crystal; theory; remark; result
2L-WCu₂Te₄; r2SCAN+rVV10; -; "normal interface stiffness (Knn) 56.1 GPa/nm; shear stiffness 23.1 GPa/nm; van der Waals gap (nucleus to nucleus) 2.785 angstrom"
bilayer InSe; r2SCAN+rVV10; -; "normal interface stiffness (Knn) 39.6 GPa/nm; shear stiffness 12.4 GPa/nm; van der Waals gap (nucleus to nucleus) 3.111 angstrom"
bilayer FeBr3; r2SCAN+rVV10; this method failed a lab check: normal stiffness; normal interface stiffness (Knn) 44.0 GPa/nm
2L-B₂S₂O₉; r2SCAN+rVV10; this method failed a lab check: normal stiffness; normal interface stiffness (Knn) 42.7 GPa/nm
2L-RhTe₂; r2SCAN+rVV10; -; "normal interface stiffness (Knn) 124.5 GPa/nm; shear stiffness 40.6 GPa/nm; van der Waals gap (nucleus to nucleus) 2.700 angstrom"
bilayer WS2 (group 160); r2SCAN+rVV10; -; "normal interface stiffness (Knn) 67.6 GPa/nm; shear stiffness 23.0 GPa/nm; van der Waals gap (nucleus to nucleus) 3.135 angstrom"
2L-Ta₃SeI₇; r2SCAN+rVV10; this method failed a lab check: normal stiffness; normal interface stiffness (Knn) 51.0 GPa/nm
2L-CrCl₃; r2SCAN+rVV10; this method failed a lab check: normal stiffness; normal interface stiffness (Knn) 48.0 GPa/nm